First-principles data

## orthorhombic Ir3WO8 (Cmmm), neutral H in an interstitial position, vs. pure elements, 24 atoms/cell
r2SCAN+rVV10 results
remark: doubtful: it includes the strain energy of another functional's geometry
defect formation energy: -0.08 eV

## orthorhombic SnCuAg2 (Pmn21), (100) face, thickness t = 6.9 Å
r2SCAN results
density of states within about 0.2 eV of the Fermi level: 0.313 states/eV per atom

## orthorhombic AlGa2As3 (Imm2), (100) face, thickness t = 6.1 Å
MACE-MPA-0 (machine-learned potential) results
surface energy: 0.61 J/m2

## orthorhombic NiCo2Si6 (Immm), (100) face, thickness t = 5.6 Å
PBEsol results
work function: 4.95 eV

## HfN (P63/mmc), (10-10) surface, 10.9 Å film
LDA results
work function: 3.96 eV
experiment: HfN (Fm-3m): work function 3.7 eV

## monoclinic HfSSe (P2/m), nanosheet, number of layers: 1
PBE+D3(BJ) results
energy of formation: -1.42 eV/atom

## monoclinic W2Ti (C2/m), (100) face, thickness t = 3.9 Å
PBE results
mean distance to the nearest neighbour: 2.553 Å
distance between the film's outermost nuclei: 2.505 Å
shortest distance between two atoms: 2.358 Å

## hexagonal MoVN2 (P-6m2), (11-20) face, thickness t = 7.1 Å
LDA results
remark: doubtful: it includes the strain energy of another functional's geometry
surface energy: 2.79 J/m2

## orthorhombic CuRuBC (Amm2), (010) face, thickness t = 7.0 Å
PBEsol results
work function: 4.91 eV

## monoclinic AlSc5N6 (C2/m), (100) face, thickness t = 13.4 Å
LDA results
remark: doubtful: the gap is so narrow that the bands may be crossed or inverted
computed band gap: 0.05 eV

## orthorhombic ordered GeS0.5Se0.5 (Pmn21), Li atom occupying a Ge lattice site (next to 3 S), Li doping level: 12.5%
rev-vdW-DF2 results
mean distance from the doped site to its 3 nearest neighbours: 2.681 Å
change in volume per atom: -4.705 %

## CdHgZn2P2Br2 (Pmm2)
PBEsol results
volume: 25.8 Å³/atom

## tetragonal ordered Hg0.5Mg0.5S (P4/mmm), (110) face, thickness t = 10.7 Å
PBEsol results
remark: doubtful
density of states within about 0.2 eV of the Fermi level: 0.163 states/eV per atom

## monoclinic SnVS3Se (P21/m), nanosheet, 2 layers thick
HSE06 results
net moment: 0.17 μB/atom

## monoclinic AlInSe2Te (Cm)
PET-OMat-S (machine-learned potential) results
remark: doubtful: it includes the strain energy of another functional's geometry
energy of formation: -0.48 eV/atom

## trigonal CrMoC2 (P-3m1), neutral vacant Cr site, calculated in a cell of 36 atoms
PBEsol results
density of states within about 0.4 eV of the Fermi level: 0.525 states/eV per atom